DFT results

DFT-r2SCAN run on antipolar orthorhombic (Pbca) ZrO2 with La on 6.25% of the cation sites and compensating vacancies on 1.56% of the O sites, with the dopants filling adjacent cation planes in turn, normal to the polar phase's b axis, stress-free, Zr30La2O63 cell (remark: not checked against measurements) finished: calculated band gap (counting any defect levels) = 4.12 eV
harmonic transition-state theory on r2SCAN+rVV10//rev-vdW-DF2 run on bond scission of adsorbed CH2C(CH)CH2O that gives CH2C(C)CH2O* and H* on ruthenium (10-15) (remark: the same calculation in rev-vdW-DF2 missed its lab check on barriers) finished: log10 of the forward rate constant in s⁻¹ (200 °C) = 13.0, log10 of the forward rate constant in s⁻¹ (300 °C) = 13.1, log10 of the forward rate constant in s⁻¹ (400 °C) = 13.1, log10 of the backward rate constant in s⁻¹ (300 °C, per site at unit coverages) = 5.4
r2SCAN+rVV10 run on wurtzite Al0.67Sc0.33N doped with 16.7% La on the cation sites, (0001) film under +1% biaxial strain, one quasirandom Al24Sc16La8N48 supercell, lowest of the unconstrained polarization-reversal paths found, 48 f.u. reversed finished: volume per cation site (at the transition state) = 26.60 Å³, c/a ratio (at the transition state) = 1.495, calculated band gap (at the transition state) = 2.58 eV
scalar-relativistic LDA run on neutral Ge atom interacting with a neutral In atom in vacuum, pair energy minus the sum of the isolated-atom energies, lowest state found (remark: not checked against measurements) finished: interaction energy (1.4 Å apart) = 26.39 eV, interaction energy (1.5 Å apart) = 16.41 eV, interaction energy (1.6 Å apart) = 9.865 eV, interaction energy (1.8 Å apart) = 2.657 eV, interaction energy (2 Å apart) = -0.457 eV, interaction energy (2.2 Å apart) = -1.959 eV
PBEsol on r2SCAN+rVV10 geometries run on tetragonal (P4mm) PbTiO3(001) sandwiched between RuO2-terminated SrRuO3(001) electrodes under short-circuit conditions, film: 17 cation layers, termination: PbO, biaxial strain: -3%, electrodes: SrRuO3 (cubic perovskite) strained to the film, model: abrupt single-domain (remark: the same calculation in r2SCAN+rVV10 missed its lab check; sensitive to spin; carriers spilled into the film in r2SCAN+rVV10, so barriers and fields reflect a pinned band edge, not the interface; includes any change in the interface's bonding) finished: change in the electron barrier on polarization switching (pointing away from the electrode minus toward it) = 1.71 eV
r2SCAN molecular dynamics run on bare α-Al2O3(0001), recoil ejection of Al from the surface, kick 25° from the outward normal at a random open azimuth to the Al atom, which has 3 Al-O bonds to the surface and is outermost, 1.37 nm² cell at 0 K, one trajectory after a recoil of 18.42 eV finished: force pulling the Al back (at 52.48 fs) = 1.27 eV/Å, force pulling the Al back (at 64.92 fs) = 0.68 eV/Å
DFT-r2SCAN run on Ta2N [P-31m], dissolved Cu, rich limits set by the pure elements or spontaneous vacancies, ignoring other compounds (remark: this method missed its lab check) finished: equilibrium activation energy of diffusion by Ta vacancies, from its most stable site (Ta-rich) = 5.71 eV, equilibrium activation energy of diffusion by Ta vacancies, from its most stable site (N-rich) = 4.17 eV
ωB97X-D3(BJ) run on pre-reactive complex in the gas-phase reaction of RhCl(CO)2 with HN(CH3)2 forming Rh(N(CH3)2)(CO)2 and HCl, multiplicity = 1 finished: H-Cl distance (bond that the reaction forms) = 2.39 Å, H-Cl Mayer bond order (bond that the reaction forms) = 0.07
a mean-field microkinetic model on r2SCAN+rVV10//rev-vdW-DF2 (worse than guessing on published processes) run on thermal ALD of Ir on Ir(111) from IrH(PF3)4, then H2O, doses: 10 Pa for 2 s then 100 Pa for 10 s, with 5 s purges (remark: this model missed its lab check; unlimited, CVD-like growth from an endless supply of gas; not yet steady) finished: net Ir growth per cycle (200 °C) = 0.39 atoms/nm²
ωB97M-V//ωB97X-D3(BJ) run on gaseous CHF2CH2, name: 2,2-difluoroethyl radical finished: C 2p share of the orbital emptied by vertical ionization = 88 %, F 2p share of the orbital emptied by vertical ionization = 7 %, root-mean-square radius of the orbital emptied by vertical ionization = 1.3 Å
DFT-r2SCAN run on wurtzite GaN [#186], (H(i) + Fe(Ga)) complex, charge +1, C3v symmetry, local vibrational mode: the highest of 3, mainly a stretch of N-H finished: harmonic wavenumber = 3441 cm-1, harmonic wavenumber (D in place of the defect's H) = 2508 cm-1, harmonic wavenumber (¹⁵N in place of ¹⁴N at an N 1.02 Å from the defect's H) = 3434 cm-1
r2SCAN+rVV10 run on bare (-111) surface of monoclinic ZrO2, O atom (bonded to H and C, and to Zr of the surface) of intact adsorbed HCOOH, surface concentration Γ = 0.75 nm⁻² (remark: at best metastable, as a reacted form is lower) finished: bond length O-H = 0.97 Å, bond length O-C = 1.48 Å, bond length O-Zr (to the surface) = 2.29 Å, height above the adsorbate-free surface's top heavy atom = 1.2 Å
DFT-r2SCAN run on ZB GaAs, Ir(i) center, net spin moment: 1 μB for charge 0, 0 μB for charge -1 (remark: such barriers missed their lab check, and real ones can be far lower) finished: classical capture barrier from the configuration-coordinate curves (electron capture at charge 0) = 0.03 eV, Marcus capture barrier (electron capture at charge 0) = 0.01 eV
r2SCAN-D4//PBE0-D3(BJ) run on the gas-phase reaction Mo(NEt2)6 → Mo(NHEt)(NEt2)5 + C2H4 (remark: not checked against measurements; the program warned about an electronic state; a species has a lower, rearranged form) finished: activation enthalpy at 298 K (one step) = 248.1 kJ/mol
B3LYP-D4/C-PCM run on the second transition state in the aqueous cleavage of the Si-O bond of Si(OSiH3)3-OSiH3 (a cluster model of SiO2) by HF2⁻, 3 further explicit waters, etchant at 1 mol/L, associative path; at this point: H transfer (remark: the vibrations don't confirm a saddle) finished: Si-O distance (bond to the leaving group) = 1.855 Å, magnitude of the imaginary frequency = 29 cm-1
a collision-limit estimate on PBE0-D3(BJ) with Lindemann falloff run on gas-phase reaction NbBr4 → NbBr3 + Br (remark: not checked against measurements) finished: log10 of an upper bound on the rate constant in s⁻¹ (300 °C, in 100 Pa of N2) = -14.5